## amorphous In-Zn mixed oxide with a molar In-to-Zn ratio of 1:3, Zn atom (bonded to 5 O; to 4 O without the defect; 2.28 Å from the defect) at an O vacancy (charge +2; the missing O was bonded to 3 In and 1 Zn; nearest metals In at 2.0 Å, Zn at 2.3 Å, In at 2.4 Å, In at 2.7 Å and In at 3.5 Å)
DFT-r2SCAN results
remark: not checked against measurements; a learned potential made the glass; includes a lasting rearrangement of the glass; without the cell's charged background, about 0.2 eV higher per unit of positive charge; with the core hole its sign may differ
Zn 1s XPS binding energy shift (initial-state approximation) referenced to the mean of all Zn sites in the defect-free film: -0.04 eV
ΔEB(Zn 1s, initial state) with respect to the same site in the defect-free cell: -0.24 eV

## amorphous In-Ga-Zn oxide (In:Ga:Zn = 5:1:6), Zn atom (bonded to 5 O; 3.54 Å from the defect) at interstitial H (charge -1; as H on metal; nearest metals Zn at 1.7 Å, In at 1.9 Å, Zn at 2.2 Å, Zn at 3.3 Å and Zn at 3.3 Å)
DFT-r2SCAN results
remark: not checked against measurements; a learned potential made the glass; usually not the lowest form at this charge; without the cell's charged background, about 0.2 eV higher per unit of positive charge; with the core hole its sign may differ
Zn 1s XPS binding energy shift (initial-state approximation) referenced to the mean of all Zn sites in the defect-free film: -0.46 eV
ΔEB(Zn 1s, initial state) with respect to the same site in the defect-free cell: -0.20 eV

## amorphous Ga-Zn oxide (Ga:Zn = 1:1), Zn atom (bonded to 5 O; 3.07 Å from the defect) at interstitial H (charge -1; as H on metal; nearest metals Zn at 1.7 Å, Zn at 1.7 Å, Zn at 2.8 Å, Zn at 3.1 Å and Ga at 3.2 Å)
DFT-r2SCAN results
remark: not checked against measurements; a learned potential made the glass; usually not the lowest form at this charge; without the cell's charged background, about 0.2 eV higher per unit of positive charge; with the core hole its sign may differ
Zn 1s XPS binding energy shift (initial-state approximation) referenced to the mean of all Zn sites in the defect-free film: -0.11 eV
ΔEB(Zn 1s, initial state) with respect to the same site in the defect-free cell: -0.12 eV

## a-InGaZnO (In:Ga:Zn = 1:3:2), Zn atom (with a share of the trapped electrons; neighbours O at 1.97, 2.04 and 2.13 Å; nearest metal In at 2.57 Å; 2.4 Å from the defect) at interstitial H (charge -1; as a hydroxyl; nearest metals Zn at 2.4 Å, Zn at 2.4 Å, Zn at 2.4 Å, Ga at 2.6 Å and In at 2.7 Å)
DFT-r2SCAN results
remark: not checked against measurements; a learned potential made the glass; metals trap two of the electrons, and in HSE06 such forms are almost never as stable as charge +1; includes a lasting rearrangement of the glass; without the cell's charged background, about 0.2 eV higher per unit of positive charge; with the core hole its sign may differ
Zn 1s XPS binding energy shift (initial-state approximation) referenced to the mean of all Zn sites in the defect-free film: 0.26 eV
ΔEB(Zn 1s, initial state) with respect to the same site in the defect-free cell: 0.28 eV

## amorphous In-Zn mixed oxide with a molar In-to-Zn ratio of 1:2, Zn atom (bonded to 5 O; 3.66 Å from the defect) at an O vacancy holding two H (charge 0; as two H on metals; the missing O was bonded to 2 In and 1 Zn; nearest metals Zn at 1.8 Å, In at 1.9 Å, In at 2.4 Å, In at 3.1 Å and Zn at 3.6 Å)
DFT-r2SCAN results
remark: not checked against measurements; a learned potential made the glass; with the core hole its sign may differ
Zn 1s XPS binding energy shift (initial-state approximation) referenced to the mean of all Zn sites in the defect-free film: -0.12 eV
ΔEB(Zn 1s, initial state) with respect to the same site in the defect-free cell: 0.04 eV

## amorphous In-Ga-Zn oxide (In:Ga:Zn = 3:2:1), Zn atom (bonded to 4 O; 2.95 Å from the defect) at interstitial H (charge -1; as a hydroxyl; nearest metals Ga at 2.4 Å, In at 2.8 Å, Zn at 2.9 Å, Zn at 3.0 Å and Ga at 3.6 Å)
DFT-r2SCAN results
remark: not checked against measurements; a learned potential made the glass; it may ionize in a larger cell; metals trap two of the electrons, and in HSE06 such forms are almost never as stable as charge +1; includes a lasting rearrangement of the glass; without the cell's charged background, about 0.2 eV higher per unit of positive charge; with the core hole its sign may differ
Zn 1s XPS binding energy shift (initial-state approximation) referenced to the mean of all Zn sites in the defect-free film: 0.20 eV
ΔEB(Zn 1s, initial state) with respect to the same site in the defect-free cell: 0.25 eV

## amorphous In-Ga-Zn oxide (In:Ga:Zn = 5:1:3), Zn atom (bonded to 4 O; 2.50 Å from the defect) at an O vacancy with one H 2.5 Å away (charge -1; as H on metal; the missing O was bonded to 3 In and 1 Zn; the metals nearest to the vacant site are In at 1.6 Å, In at 1.8 Å, Zn at 2.7 Å, In at 2.7 Å and In at 3.3 Å)
DFT-r2SCAN results
remark: not checked against measurements; a learned potential made the glass; metals trap two of the electrons, and in HSE06 such forms are almost never as stable as charge +1; without the cell's charged background, about 0.2 eV higher per unit of positive charge; with the core hole its sign may differ
Zn 1s XPS binding energy shift (initial-state approximation) referenced to the mean of all Zn sites in the defect-free film: 0.19 eV
ΔEB(Zn 1s, initial state) with respect to the same site in the defect-free cell: 0.26 eV

## amorphous In-Ga-Zn oxide (In:Ga:Zn = 1:3:6), Zn atom (bonded to 4 O; to 5 O without the defect; 2.36 Å from the defect) at an O vacancy (charge 0; the missing O was bonded to 1 Ga and 3 Zn; nearest metals Ga at 1.6 Å, Zn at 1.6 Å, Zn at 2.1 Å, Zn at 2.4 Å and Ga at 3.4 Å)
DFT-r2SCAN results
remark: not checked against measurements; a learned potential made the glass; with the core hole its sign may differ
Zn 1s XPS binding energy shift (initial-state approximation) referenced to the mean of all Zn sites in the defect-free film: 0.07 eV
ΔEB(Zn 1s, initial state) with respect to the same site in the defect-free cell: 0.46 eV

## amorphous Ga-Zn mixed oxide with a molar Ga-to-Zn ratio of 1:5, Zn atom (bonded to 4 O; 3.01 Å from the defect) at an O vacancy holding one H (charge -1; as H on metal; the missing O was bonded to 5 Zn; nearest metals Zn at 2.0 Å, Zn at 2.0 Å, Zn at 2.2 Å, Zn at 2.4 Å and Zn at 2.5 Å)
DFT-r2SCAN results
remark: not checked against measurements; a learned potential made the glass; it may ionize in a larger cell; metals trap two of the electrons, and in HSE06 such forms are almost never as stable as charge +1; without the cell's charged background, about 0.2 eV higher per unit of positive charge; with the core hole its sign may differ
Zn 1s XPS binding energy shift (initial-state approximation) referenced to the mean of all Zn sites in the defect-free film: -0.37 eV
ΔEB(Zn 1s, initial state) with respect to the same site in the defect-free cell: 0.09 eV

## InGaZnO4 with an amorphous structure, Zn atom (bonded to 3 O; to 4 O without the defect; 2.40 Å from the defect) at an O vacancy (charge +2; the missing O was bonded to 4 Zn; nearest metals Zn at 2.3 Å, Zn at 2.4 Å, Zn at 2.4 Å, Zn at 3.3 Å and Zn at 3.4 Å)
DFT-r2SCAN results
remark: not checked against measurements; a learned potential made the glass; without the cell's charged background, about 0.2 eV higher per unit of positive charge; with the core hole its sign may differ
Zn 1s XPS binding energy shift (initial-state approximation) referenced to the mean of all Zn sites in the defect-free film: 0.54 eV
ΔEB(Zn 1s, initial state) with respect to the same site in the defect-free cell: 0.90 eV

## amorphous In-Zn mixed oxide with a molar In-to-Zn ratio of 1:5, Zn atom (bonded to 4 O; 3.78 Å from the defect) at an O vacancy (charge +2; the missing O was bonded to 1 In and 3 Zn; nearest metals Zn at 2.0 Å, Zn at 2.2 Å, Zn at 2.5 Å, In at 2.6 Å and In at 3.3 Å)
DFT-r2SCAN results
remark: not checked against measurements; a learned potential made the glass; without the cell's charged background, about 0.2 eV higher per unit of positive charge; with the core hole its sign may differ
Zn 1s XPS binding energy shift (initial-state approximation) referenced to the mean of all Zn sites in the defect-free film: 0.08 eV
ΔEB(Zn 1s, initial state) with respect to the same site in the defect-free cell: 0.06 eV

## amorphous Ga-Zn mixed oxide with a molar Ga-to-Zn ratio of 1:2, Zn atom (with a share of the trapped electrons; neighbours O at 2.01, 2.04 and 2.08 Å; nearest metal Zn at 2.50 Å; 1.87 Å from the defect) at an O vacancy with one H 3.9 Å away (charge -1; as H on metal; the missing O was bonded to 4 Zn; the metals nearest to the vacant site are Zn at 1.6 Å, Zn at 1.8 Å, Zn at 1.9 Å, Zn at 2.1 Å and Zn at 2.9 Å)
DFT-r2SCAN results
remark: not checked against measurements; a learned potential made the glass; it may ionize in a larger cell; metals trap two of the electrons, and in HSE06 such forms are almost never as stable as charge +1; without the cell's charged background, about 0.2 eV higher per unit of positive charge; with the core hole its sign may differ
Zn 1s XPS binding energy shift (initial-state approximation) referenced to the mean of all Zn sites in the defect-free film: 0.54 eV
ΔEB(Zn 1s, initial state) with respect to the same site in the defect-free cell: 0.94 eV

## amorphous In-Zn mixed oxide with a molar In-to-Zn ratio of 1:1, Zn atom (bonded to 3 O and 1 H; to 4 O without the defect; 1.65 Å from the defect) at interstitial H (charge -1; as H on metal; nearest metals Zn at 1.6 Å, Zn at 1.7 Å, In at 3.3 Å, Zn at 3.5 Å and In at 3.6 Å)
DFT-r2SCAN results
remark: not checked against measurements; a learned potential made the glass; usually not the lowest form at this charge; without the cell's charged background, about 0.2 eV higher per unit of positive charge; with the core hole its sign may differ
Zn 1s XPS binding energy shift (initial-state approximation) referenced to the mean of all Zn sites in the defect-free film: 0.47 eV
ΔEB(Zn 1s, initial state) with respect to the same site in the defect-free cell: 0.35 eV

## amorphous Ga-Zn mixed oxide with a molar Ga-to-Zn ratio of 2:1, Zn atom (with a share of the trapped electrons; neighbours O at 2.04, 2.05 and 2.07 Å; nearest metal Ga at 2.42 Å; 5.19 Å from the defect) at interstitial H (charge -1; as a hydroxyl; nearest metals Ga at 2.4 Å, Ga at 2.6 Å, Ga at 2.8 Å, Ga at 2.9 Å and Ga at 3.1 Å)
DFT-r2SCAN results
remark: not checked against measurements; a learned potential made the glass; metals trap two of the electrons; without the cell's charged background, about 0.2 eV higher per unit of positive charge; with the core hole its sign may differ
Zn 1s XPS binding energy shift (initial-state approximation) referenced to the mean of all Zn sites in the defect-free film: 0.43 eV
ΔEB(Zn 1s, initial state) with respect to the same site in the defect-free cell: 0.26 eV

## a-InGaZnO (In:Ga:Zn = 1:1:2), Zn atom (bonded to 4 O; 3.20 Å from the defect) at interstitial H (charge -1; as H on metal; nearest metals Zn at 1.8 Å, Zn at 1.8 Å, Zn at 2.5 Å, Zn at 2.7 Å and In at 3.0 Å)
DFT-r2SCAN results
remark: not checked against measurements; a learned potential made the glass; usually not the lowest form at this charge; without the cell's charged background, about 0.2 eV higher per unit of positive charge; with the core hole its sign may differ
Zn 1s XPS binding energy shift (initial-state approximation) referenced to the mean of all Zn sites in the defect-free film: 0.15 eV
ΔEB(Zn 1s, initial state) with respect to the same site in the defect-free cell: -0.05 eV

## amorphous In-Zn mixed oxide with a molar In-to-Zn ratio of 5:1, Zn atom (bonded to 4 O; 3.24 Å from the defect) at interstitial H (charge -1; as a hydroxyl; nearest metals In at 2.4 Å, In at 2.7 Å, In at 2.8 Å, In at 2.8 Å and Zn at 3.2 Å)
DFT-r2SCAN results
remark: not checked against measurements; a learned potential made the glass; it may ionize in a larger cell; metals trap two of the electrons, and in HSE06 such forms are almost never as stable as charge +1; includes a lasting rearrangement of the glass; without the cell's charged background, about 0.2 eV higher per unit of positive charge; with the core hole its sign may differ
Zn 1s XPS binding energy shift (initial-state approximation) referenced to the mean of all Zn sites in the defect-free film: 0.07 eV
ΔEB(Zn 1s, initial state) with respect to the same site in the defect-free cell: 0.01 eV

## amorphous Ga-Zn mixed oxide with a molar Ga-to-Zn ratio of 5:1, Zn atom (bonded to 4 O; 2.42 Å from the defect) at an O vacancy holding one H (charge +1; as H on metal; the missing O was bonded to 2 Ga and 1 Zn; nearest metals Ga at 1.8 Å, Ga at 2.2 Å, Zn at 2.4 Å, Ga at 2.9 Å and Ga at 3.1 Å)
DFT-r2SCAN results
remark: not checked against measurements; a learned potential made the glass; without the cell's charged background, about 0.2 eV higher per unit of positive charge; with the core hole its sign may differ
Zn 1s XPS binding energy shift (initial-state approximation) referenced to the mean of all Zn sites in the defect-free film: 0.04 eV
ΔEB(Zn 1s, initial state) with respect to the same site in the defect-free cell: 0.43 eV

## a-InGaZnO (In:Ga:Zn = 4:2:3), Zn atom (with a share of the trapped electrons; neighbours O at 1.94 and 2.05 Å; H at 1.69 Å; nearest metal Ga at 2.46 Å; 1.45 Å from the defect) at an O vacancy with one H 2.2 Å away (charge -1; as H on metal; the missing O was bonded to 1 In, 1 Ga and 2 Zn; the metals nearest to the vacant site are Zn at 1.4 Å, Ga at 1.5 Å, Zn at 2.0 Å, In at 2.4 Å and Zn at 3.4 Å)
DFT-r2SCAN results
remark: not checked against measurements; a learned potential made the glass; it may ionize in a larger cell; metals trap two of the electrons, and in HSE06 such forms are almost never as stable as charge +1; without the cell's charged background, about 0.2 eV higher per unit of positive charge; with the core hole its sign may differ
Zn 1s XPS binding energy shift (initial-state approximation) referenced to the mean of all Zn sites in the defect-free film: 0.91 eV
ΔEB(Zn 1s, initial state) with respect to the same site in the defect-free cell: 0.39 eV

## a-InGaZnO (In:Ga:Zn = 2:1:1), Zn atom (bonded to 4 O; to 5 O without the defect; 3.56 Å from the defect) at an O vacancy holding one H (charge -1; as H on metal; the missing O was bonded to 2 In and 1 Ga; nearest metals In at 2.0 Å, In at 2.1 Å, Ga at 2.1 Å, Zn at 2.7 Å and Zn at 3.2 Å)
DFT-r2SCAN results
remark: not checked against measurements; a learned potential made the glass; it may ionize in a larger cell; metals trap two of the electrons, and in HSE06 such forms are almost never as stable as charge +1; without the cell's charged background, about 0.2 eV higher per unit of positive charge; with the core hole its sign may differ
Zn 1s XPS binding energy shift (initial-state approximation) referenced to the mean of all Zn sites in the defect-free film: 0.03 eV
ΔEB(Zn 1s, initial state) with respect to the same site in the defect-free cell: 0.07 eV

## a-InGaZnO (In:Ga:Zn = 2:1:3), Zn atom (bonded to 4 O; 3.80 Å from the defect) at an O vacancy holding one H (charge -1; as H on metal; the missing O was bonded to 3 In; nearest metals In at 2.1 Å, In at 2.6 Å, In at 2.6 Å, Ga at 2.6 Å and Ga at 3.1 Å)
DFT-r2SCAN results
remark: not checked against measurements; a learned potential made the glass; the structure isn't a minimum in HSE06; it may ionize in a larger cell; metals trap two of the electrons, and in HSE06 such forms are almost never as stable as charge +1; without the cell's charged background, about 0.2 eV higher per unit of positive charge; with the core hole its sign may differ
Zn 1s XPS binding energy shift (initial-state approximation) referenced to the mean of all Zn sites in the defect-free film: -0.03 eV
ΔEB(Zn 1s, initial state) with respect to the same site in the defect-free cell: -0.04 eV

## a-InGaZnO (In:Ga:Zn = 3:1:1), Zn atom (bonded to 4 O; 3.17 Å from the defect) at an O vacancy (charge 0; the missing O was bonded to 2 In and 2 Zn; nearest metals In at 1.6 Å, In at 1.8 Å, Zn at 2.3 Å, Zn at 2.5 Å and Zn at 3.2 Å)
DFT-r2SCAN results
remark: not checked against measurements; a learned potential made the glass; includes a lasting rearrangement of the glass; with the core hole its sign may differ
Zn 1s XPS binding energy shift (initial-state approximation) referenced to the mean of all Zn sites in the defect-free film: 0.67 eV
ΔEB(Zn 1s, initial state) with respect to the same site in the defect-free cell: 0.14 eV

## a-InGaZnO (In:Ga:Zn = 2:1:2), Zn atom (bonded to 4 O; 3.33 Å from the defect) at an O vacancy holding one H (charge +1; as H on metal; the missing O was bonded to 1 In, 1 Ga and 1 Zn; nearest metals Ga at 1.7 Å, In at 2.3 Å, Zn at 2.4 Å, In at 3.3 Å and Zn at 3.3 Å)
DFT-r2SCAN results
remark: not checked against measurements; a learned potential made the glass; without the cell's charged background, about 0.2 eV higher per unit of positive charge; with the core hole its sign may differ
Zn 1s XPS binding energy shift (initial-state approximation) referenced to the mean of all Zn sites in the defect-free film: -0.15 eV
ΔEB(Zn 1s, initial state) with respect to the same site in the defect-free cell: -0.37 eV

## a-InGaZnO (In:Ga:Zn = 3:1:2), Zn atom (bonded to 4 O; 2.92 Å from the defect) at interstitial H (charge -1; as H on metal; nearest metals In at 1.8 Å, Zn at 2.0 Å, Ga at 2.7 Å, In at 2.8 Å and Zn at 2.9 Å)
DFT-r2SCAN results
remark: not checked against measurements; a learned potential made the glass; usually not the lowest form at this charge; includes a lasting rearrangement of the glass; without the cell's charged background, about 0.2 eV higher per unit of positive charge; with the core hole its sign may differ
Zn 1s XPS binding energy shift (initial-state approximation) referenced to the mean of all Zn sites in the defect-free film: -0.11 eV
ΔEB(Zn 1s, initial state) with respect to the same site in the defect-free cell: -0.43 eV

## a-InGaZnO (In:Ga:Zn = 1:1:4), Zn atom (bonded to 5 O and 1 H; to 5 O without the defect; 1.78 Å from the defect) at interstitial H (charge -1; as H on metal; nearest metals Zn at 1.6 Å, Zn at 1.8 Å, Zn at 2.7 Å, Zn at 3.0 Å and Ga at 3.1 Å)
DFT-r2SCAN results
remark: not checked against measurements; a learned potential made the glass; usually not the lowest form at this charge; without the cell's charged background, about 0.2 eV higher per unit of positive charge; with the core hole its sign may differ
Zn 1s XPS binding energy shift (initial-state approximation) referenced to the mean of all Zn sites in the defect-free film: -0.15 eV
ΔEB(Zn 1s, initial state) with respect to the same site in the defect-free cell: 0.17 eV

## a-InGaZnO (In:Ga:Zn = 1:2:1), Zn atom (bonded to 4 O; 3.99 Å from the defect) at an O vacancy holding one H (charge -1; as H on metal; the missing O was bonded to 1 In, 1 Ga and 1 Zn; nearest metals Ga at 1.6 Å, Zn at 1.7 Å, In at 2.5 Å, Zn at 3.2 Å and Ga at 3.2 Å)
DFT-r2SCAN results
remark: not checked against measurements; a learned potential made the glass; metals trap two of the electrons, and in HSE06 such forms are almost never as stable as charge +1; without the cell's charged background, about 0.2 eV higher per unit of positive charge; with the core hole its sign may differ
Zn 1s XPS binding energy shift (initial-state approximation) referenced to the mean of all Zn sites in the defect-free film: -0.24 eV
ΔEB(Zn 1s, initial state) with respect to the same site in the defect-free cell: -0.08 eV

## a-InGaZnO (In:Ga:Zn = 2:3:1), Zn atom (bonded to 5 O; 3.64 Å from the defect) at an O vacancy (charge 0; the missing O was bonded to 3 In; nearest metals In at 1.8 Å, In at 2.0 Å, In at 2.5 Å, Zn at 3.4 Å and Ga at 3.5 Å)
DFT-r2SCAN results
remark: not checked against measurements; a learned potential made the glass; with the core hole its sign may differ
Zn 1s XPS binding energy shift (initial-state approximation) referenced to the mean of all Zn sites in the defect-free film: -0.26 eV
ΔEB(Zn 1s, initial state) with respect to the same site in the defect-free cell: 0.09 eV